Simulation summary

1. GaNi4Zr2Sb (space group P-3m1): DFT (PBEsol) E_f -0.62 eV per atom
2. Sn2Cr3Te8 (space group C2/m): WC magnetic moment 0.61 Bohr magnetons per atom
3. Au9MnTa2 (space group P4/mmm): r2SCAN+SOC magnetic moment 0.37 Bohr magnetons per atom
4. Pb2Se3 (space group R-3c): r2SCAN meta-GGA (remark: doubtful: the cell's symmetry or starting geometry may have kept it from a lower structure) D(E) averaged from about 0.2 eV below to about 0.2 eV above EF 0.843 states/eV per atom
5. V9Se8 (space group P1): HSE06 hybrid DFT D(E) averaged from about 0.4 eV below to about 0.4 eV above EF 0.316 states/eV per atom
6. Sn3Co2 (space group R-3c): BEEF-vdW (remark: doubtful: it includes the strain energy of another functional's geometry) E_f 0.06 eV per atom
7. C46H54Si2 (space group P-1), at p = 2 GPa: r2SCAN+D3(BJ) (remark: without LO-TO splitting) highest optical phonon frequency at Γ 3242 cm^-1
8. Pt6TaGe (space group P4/mmm): HSE06 hybrid DFT wavenumber of the lowest-lying optical phonon at the Brillouin zone centre (negative if imaginary) 51.57 cm^-1
9. InZn2Ni (space group P63/mmc): DFT (PBEsol) E_f -0.09 eV per atom
10. In2AlSe3 (space group P1), +2.4% uniaxial deformation along [010]: HSE06+D3 computed bandgap 1.62 eV
11. Pu2O2S (space group P-3m1), +2.4% uniaxial strain along [0001]: r2SCAN meta-GGA (remark: without LO-TO splitting) highest optical phonon frequency at Γ 396 cm^-1
12. Ge2Si2C (space group Imm2), at 8 GPa: MACE-MPA-0 (machine-learned potential) (remark: doubtful: it relaxed to a cell whose proportions differ from the given one's by over 8%) average volume per atom 15.8 A^3/atom
13. MnSn2Se3S3 (space group Cm), ε_biax = +1.5% in the (001) plane, all other strains zero: HSE06 hybrid DFT magnetic moment 0.33 Bohr magnetons per atom
14. Pt3YbB2 (space group P6/mmm): PET-OMat-S (machine-learned potential) E_f -0.57 eV per atom
15. Co2Pt2Ni3 (space group C2/m): DFT (PBEsol) aggregate compressional wave velocity VP 5.338 km/s, shear sound speed (polycrystalline) 2.818 km/s, elastic Debye temperature θD 411.2 K
16. NaLiInGaS4 (space group C2): r2SCAN meta-GGA (remark: doubtful) hole effective mass (harmonic mean over directions) 7.277 mₑ
17. C4H8N2O4 (space group C2/m), at p = 4 GPa: PBEsol+D3(BJ) computed min. direct gap 2.980 eV
18. Pb2Cd3Se5 (space group Imm2), same cell size and shape as Cd3Hg2Se5: HSE06 hybrid DFT computed min. direct gap 1.831 eV
19. 2H-tin disulfide, [1-100]–[11-20] shear strain: +1.2%: rev-vdW-DF2 computed min. direct gap 1.554 eV; vs observed: unstrained SnS2 (CdI2 type, P-3m1): smallest direct gap 2.88 eV (single crystal, forbidden direct transitions, optical absorption)
20. PtCoF6 (space group R-3): vdW-DF-C09 maximum site-projected spin moment 2.633 Bohr magnetons
21. Rb2CdPbTe4 (space group P4/nbm): r2SCAN meta-GGA (remark: doubtful: the gap is so narrow that the bands may be inverted) average electron effective mass 0.44 mₑ
22. BiInAuNi3 (space group P-6m2): HISS+SOC D(E) averaged from about 0.2 eV below to about 0.2 eV above EF 0.306 states/eV per atom
23. CaPdGa4 (space group Cmcm): PET-OMat-S (machine-learned potential) incompressibility 64 GPa
24. Sn3Se4 (space group C2/m): r2SCAN meta-GGA D(E) averaged from about 0.2 eV below to about 0.2 eV above EF 0.383 states/eV per atom